First-principles data

C solute at the bcc Mo Σ13 (510)[001] STGB, segregant areal density 1.32 nm^-2 by RPBE (remark: the same calculation in r2SCAN missed its lab check) → ΔE_seg of the lowest-energy segregation site vs. the most stable bulk Mo site (negative = favourable) -2.36 eV